DFT results

beta-Ga$_{2}$O$_{3}$ in No. 12, N$_{\mathrm{O}}$-Ge$_{\mathrm{Ga}}$, charge +1, spin 1/2, on the Ga site with 4 O at a mean 1.84 Å and the O site with 3 Ga at a mean 1.87 Å, about C1 symmetry, nucleus: Ga with 4 O at 1.82 to 1.87 Å, 3.39 Å from the atom with the most spin by r²SCAN on HSE06 geometries => nuclear quadrupole coupling constant (NQCC) of gallium-69 -16.4 MHz, local spin population from Voronoi analysis -0.001 electrons
GaN, Ca$_{\mathrm{Ga}}$-Ca$_{\mathrm{Ga}}$, charge -1, spin 1/2, about Cs symmetry, nucleus: Ga with 4 N at 1.91 to 1.94 Å, 1.91 Å from the atom with the most spin, mean of 2 alike by hybrid DFT (HSE06) => nuclear quadrupole coupling constant (NQCC) of gallium-69 12.2 MHz, nuclear quadrupole coupling asymmetry η 0.38, local spin population from Voronoi analysis -0.006 electrons, integrated s spin density inside the atomic PAW sphere -0.006 electrons, PAW-sphere p spin population of the atom -0.013 electrons, N$_{d}$↑ − N$_{d}$↓ in the atom's PAW sphere 0.010 electrons